Simulation summary

Calculations on the band of the C-C stretch of CH3 bonded to C (mixed with the rock of CH3 bonded to C; symmetric N-C stretch of CH bonded to two C and N; the highest in wavenumber of 3 such; one mode per cell) at the reacting site after the step SiH3(NiPr2) → SiH3* + NiPr2* on bare (110)-oriented Mo (lateral cell size 1.1 nm²) with rev-vdW-DF2 (remark: not checked against measurements; the product may have lower forms) yield an out-of-plane IR intensity per cell of 0.7 km/mol.
Calculations on an O atom (bonded to 3 In and 1 Zn; 2.49 Å from the defect) at an O vacancy holding one H (charge -1; as H on metal; the missing O was bonded to 4 In; nearest metals In at 1.7 Å, In at 1.8 Å, In at 2.2 Å, In at 2.4 Å and Zn at 3.2 Å) in amorphous 5:1:3 indium-gallium-zinc oxide with DFT (r2SCAN) (remark: such values missed their lab check; a learned potential made the glass; it may ionize in a larger cell; metals trap two of the electrons, and in HSE06 such forms are almost never as stable as charge +1) yield a ¹⁷O quadrupole coupling constant (C_Q) of 1.88 MHz and a η_Q of 0.45.
With transition-state theory with Eckart tunneling on PBE0-D3(BJ)//ωB97X-D3(BJ), we obtain for the gas-phase protolysis TaH3Cp2 + CH3C(O)OH → TaH2(CH3C(O)O)Cp2 + H2 (remark: the same calculation in ωB97M-V missed its lab check on rates; part of the path wasn't followed, so the barrier may be higher) a log10 k at 100 °C (high-pressure limit, k in cm³ molecule⁻¹ s⁻¹) of -26.0, a log10 k at 200 °C (high-pressure limit, k in cm³ molecule⁻¹ s⁻¹) of -23.7, a log10 k at 300 °C (high-pressure limit, k in cm³ molecule⁻¹ s⁻¹) of -22.1 and a log10 k at 400 °C (high-pressure limit, k in cm³ molecule⁻¹ s⁻¹) of -21.0.
Calculations on a free-standing (210) film of 8 cation layers cut from antipolar orthorhombic (Pbca) ZrO2 (indexed on a 10.1 × 5.3 × 5.1 Å cell, with 3 H2O taken up on each face per 74 Å² cell) with one-shot HSE06 on r2SCAN+rVV10 orbitals and geometries (remark: not checked against measurements; sensitive to the arrangement of H) yield a Δ(E_vac − E_VBM) relative to the bare film (bulk VBM, mean of the two faces) of 0.35 eV.
With LAK on r2SCAN geometries, we obtain for an O atom (bonded to 1 In and 3 Zn; 3.45 Å from the defect) at an O vacancy with one H 3.9 Å away (charge -1; as H on metal; the missing O was bonded to 1 In and 3 Zn; the metals nearest to the vacant site are Zn at 1.5 Å, Zn at 1.7 Å, Zn at 1.8 Å, Zn at 2.6 Å and Zn at 2.9 Å) in amorphous ternary oxide containing indium and zinc in a mole ratio of 1 to 3 (remark: such values missed their lab check; a learned potential made the glass; metals trap two of the electrons, and in HSE06 such forms are almost never as stable as charge +1) a ¹⁷O quadrupole coupling constant (C_Q) of -3.36 MHz.
Calculations on the aqueous cleavage of the Si-H bond of SiH2(OH)-H by F⁻ (3 further explicit waters, etchant at 1 mol/L, associative path) with ωB97M-V/SMD//B3LYP-D4 (remark: this method missed its lab check; no saddle was found, so a constrained structure stands in for it) yield a ΔE_elec of the Si–H bond-breaking transition state TS2 vs. separated reactants of 26.2 kJ mol⁻¹.
Calculations on interstitial F in a non-crystalline In-Ga-Zn mixed oxide (In:Ga:Zn = 3:1:1 by moles of metal) (mean of the values at the individual sites) with r2SCAN + transition-state theory (remark: a learned potential made the glass; not checked against measurements; a lower hop is often missed; one hop doesn't show how mobile it is) yield a decimal logarithm of the per-second rate for F hopping to another site over the lowest barrier, charge -1, at 100 °C of 1.3, a decimal logarithm of the per-second rate for F hopping to another site over the lowest barrier, charge -1, at 250 °C of 4.6 and a decimal logarithm of the per-second rate for F hopping to another site over the lowest barrier, charge -1, at 400 °C of 6.5.
With transition-state theory on r2SCAN+rVV10, we obtain for the reaction Si-O + HBr → Si-Br + H-O of one molecule with one Si-O bond in amorphous Si4O5N2 (at one 1.61 Å bond picked as typical, with the attacked Si bonded to 3 O and 1 N, and the leaving O to 2 Si at an angle of 149° to the bond) (remark: not checked against measurements; a learned potential made the glass; the attacked bond doesn't fully break; no tunnelling or back reaction) a log10(A/s⁻¹) at 25 °C (ZPE term included in A) of 11.6, a log₁₀ of the elementary-step rate constant in s⁻¹ once the molecule has reached the bond, at 400 °C of 7.3, a base-10 logarithm of the per-bond reaction rate in s⁻¹ under equilibrium with the gas phase (p = 1 bar, T = 400 °C) of -12.3, a log10(A/s⁻¹) at 400 °C (ZPE term included in A) of 12.3, a log₁₀ of the elementary-step rate constant in s⁻¹ once the molecule has reached the bond, at 900 °C of 9.6 and a base-10 logarithm of the per-bond reaction rate in s⁻¹ under equilibrium with the gas phase (p = 1 bar, T = 900 °C) of -4.8.